DFT results

Co₂Sr₆C₆P₅N (Pm, No. 6)
functional: r2SCAN+rVV10
E_mix (ref. Sr₃CoC₃N₃ and Sr₃CoC₃P₃, both P63/m): 8.053 meV/atom